Simulation summary

Within r²SCAN, CaZrGeO<sub>5</sub> (#15) ((001) in-plane biaxial strain of -0.8%) is found to have an energy relative to the unstrained cell of 1.149 meV/atom and a mean in-plane stress, positive in tension of -1.736 GPa. Within MACE-MPA-0 (machine-learned potential), the Hf-Nb-Rh-Zn compound Hf<sub>2</sub>NbRh<sub>6</sub>Zn<sub>3</sub> (#71) (-0.75% [010] uniaxial strain) is found to have an energy relative to the unstrained cell of 0.092 meV/atom and a uniaxial stress, positive in tension of -0.265 GPa. strontium zinc cadmium fluoride (SrZnCdF<sub>6</sub>) (#149) ((0001) in-plane biaxial strain of +1%) was studied in CHGNet 0.3.0 (machine-learned potential), where its energy relative to the unstrained cell equals 0.640 meV/atom and its mean in-plane stress, positive in tension equals 0.625 GPa. Within DFT-LDA, cubic TiS2 (Fd-3m) (+6.75% shear strain between [110] and [001]) is found to have an energy relative to the unstrained cell of 10.97 meV/atom and a shear stress of 2.880 GPa. Si<sub>5</sub>C<sub>3</sub>Ge<sub>2</sub> (#119) ((001) in-plane biaxial strain of -0.8%) was studied in PET-OMAD-S (machine-learned potential), where its energy relative to the unstrained cell equals 0.736 meV/atom and its mean in-plane stress, positive in tension equals -1.069 GPa. Within PET-OMAD-S (machine-learned potential), B3 ZnO (+2.4% [001] uniaxial strain) is found to have an energy relative to the unstrained cell of 1.251 meV/atom and a uniaxial stress, positive in tension of 1.478 GPa. Within SCAN+rVV10, rhombohedral Bi2Te3 (R-3m) (+3% uniaxial strain along [11-20]) is found to have an energy relative to the unstrained cell of 4.582 meV/atom and a uniaxial stress, positive in tension of 1.365 GPa. Within SevenNet-l3i5 (machine-learned potential), the Ta-Nb-Pt compound Ta<sub>2</sub>Nb<sub>2</sub>Pt (#8) (+3.6% [010] uniaxial strain) is found to have an energy relative to the unstrained cell of 6.013 meV/atom and a uniaxial stress, positive in tension of 2.880 GPa. Mg5ZnS2Te4 (P3m1) (+1.2% biaxial strain in the (0001) plane) was studied in AM05, where its energy relative to the unstrained cell equals 1.941 meV/atom and its mean in-plane stress, positive in tension equals 0.884 GPa. Within SOGGA11, In<sub>3</sub>GaAs<sub>3</sub>Sb (#6) (+1.5% strain along [001], no Poisson relaxation) is found to have an energy relative to the unstrained cell of 1.462 meV/atom and a uniaxial stress, positive in tension of 1.228 GPa. Within r²SCAN, cesium gold copper arsenide (Cs<sub>4</sub>AuCuAs<sub>2</sub>) (#12) (-1.5% [100] uniaxial strain) is found to have an energy relative to the unstrained cell of 0.439 meV/atom and a uniaxial stress, positive in tension of -0.260 GPa. wurtzite CdSe (+1.6% biaxial (11-20) strain at constant perpendicular cell length) was studied in GGA-PBEsol, where its energy relative to the unstrained cell equals 4.311 meV/atom and its mean in-plane stress, positive in tension equals 1.734 GPa. Within BLYP+D3(BJ), BN (F-43m) (+0.5% biaxial strain in the (111) plane) is found to have an energy relative to the unstrained cell of 0.994 meV/atom and a mean in-plane stress, positive in tension of 5.211 GPa. InAl<sub>2</sub>NP<sub>2</sub> (#44) ((001) in-plane biaxial strain of -1.5%) was studied in GGA-PBEsol, where its energy relative to the unstrained cell equals 3.410 meV/atom and its mean in-plane stress, positive in tension equals -1.987 GPa. Within SCAN+rVV10, BaCN2 (R-3m) (+1% biaxial strain in the (0001) plane) is found to have an energy relative to the unstrained cell of 0.640 meV/atom and a mean in-plane stress, positive in tension of 0.700 GPa. Within rMS-RPBEl, barium aluminum niobium oxide (Ba<sub>2</sub>AlNbO<sub>6</sub>) (#225) (-2.4% [111] uniaxial strain) is found to have an energy relative to the unstrained cell of 7.521 meV/atom and a uniaxial stress, positive in tension of -7.528 GPa.